First-principles data

HSE06 on r²SCAN geometries gives an O atom (bonded to 3 In and 1 Ga; 3.13 Å from the defect) at an O vacancy holding two H (charge +2; as one H on metal and a hydroxyl; the missing O was bonded to 2 In and 1 Zn; nearest metals In at 2.1 Å, Zn at 2.1 Å, In at 2.2 Å, Ga at 2.9 Å and Zn at 3.4 Å) in a-InGaZnO4 obtained at a quenching rate of 3 K ps⁻¹ (remark: such values missed their lab check; a learned potential made the glass) a nuclear quadrupole coupling constant C_Q of ¹⁷O of 2.19 MHz.